Within r²SCAN, Cu$_{4}$Al (space group P2$_{1}$/m) is found to have a formation energy from the elements of -0.16 eV atom⁻¹.
LaRhGa$_{4}$Ge$_{2}$ (space group P4/mmm) was studied in r²SCAN, where its formation energy from the elements equals -0.55 eV atom⁻¹.
Within RPA@r2SCAN, monoclinic PtNiCo₂B₄ (space group Cm) is found to have a formation energy from the elements of -0.09 eV atom⁻¹.
Within PBEsol, HfSi4Ge2C7 (space group Cm) is found to have a formation energy from the elements of 0.01 eV atom⁻¹.
HfSn2GeO8 (space group Immm) was studied in PBEsol, where its formation energy from the elements equals -2.19 eV atom⁻¹.
Within rev-vdW-DF2, Ti$_{4}$Nb$_{4}$Rh (space group I4/mmm) (remark: doubtful: it includes the strain energy of another functional's geometry) is found to have a formation energy from the elements of -0.18 eV atom⁻¹.
rock-salt ScSe (space group Fm-3m) was studied in LDA (remark: doubtful: it includes the strain energy of another functional's geometry), where its formation energy from the elements equals -1.76 eV atom⁻¹.
Within PET-OMat-S (machine-learned potential), HfIrSn (space group F-43m) is found to have a formation energy from the elements of -0.68 eV atom⁻¹.